First-principles data

According to r2SCAN meta-GGA, CsCl-type AlPd (remark: metallic, and in good metals electrons carry most of the heat) has an electronic thermal conductivity by Wiedemann Franz at 300 K (PBEsol) of 92.00 W/(m K), a Debye mean of the sound speeds of 3.06 km/s, a highest sound speed in any direction of 6.16 km/s, a lowest sound speed in any direction of 2.00 km/s, an acoustic impedance of a polycrystal of 44.3 MRayl and a least lattice thermal conductivity at 300 K by Cahill's model of 0.94 W/(m K).

At the r²SCAN+D4 level, F3Sb (Ama2, orthorhombic) shows an energy of formation of -2.50 eV per atom. Experiment gives it a formation enthalpy of -915.5 kJ/mol (orthorhombic, 298 K).

According to HSE06 hybrid DFT, I2Sr (Pnma, orthorhombic) has a calculated least direct gap of 4.70 eV.

According to r2SCAN meta-GGA, MoTi (Pm-3m, cubic) has a density of 7.62 g/cm³, an energy above competing phases of 86 meV/atom, a cohesive energy of 5.16 eV/atom and a states at Fermi level of 1.81 per eV per atom.